When ZrTi2 (Cmcm) is calculated with r2SCAN meta-GGA, the 4d-projected electron count per Zr site in the occupied bands is 3.3, the occupied Zr 4d band center relative to the Fermi level is -1.59 eV, the 3d-projected electron count per Ti site in the occupied bands is 2.9 and the occupied Ti 3d band center relative to the Fermi level is -1.27 eV. We ran r2SCAN meta-GGA on MgAg8Ga6 (R-3) and found that its 4d-projected electron count per Ag site in the occupied bands is 9.8, its occupied Ag 4d band center relative to the Fermi level is -5.22 eV, its 4s-projected electron count per Ga site in the occupied bands is 1.3, its occupied Ga 4s band center relative to the Fermi level is -6.03 eV, its 4p-projected electron count per Ga site in the occupied bands is 2.3 and its occupied Ga 4p band center relative to the Fermi level is -3.55 eV. When BiCrSe2 (R-3m) is calculated with r2SCAN+rVV10, the 4p-projected electron count per Se site in the occupied bands is 4.6 and the occupied Se 4p band center relative to the Fermi level is -3.24 eV. When SrCa2WO6 (R3) is calculated with r2SCAN meta-GGA, the 5d-projected electron count per W site in the occupied bands is 3.0, the centre of gravity of the occupied W 5d states with respect to the top of the valence band is -3.83 eV, the 2p-projected electron count per O site in the occupied bands is 5.1 and the centre of gravity of the occupied O 2p states with respect to the top of the valence band is -1.75 eV.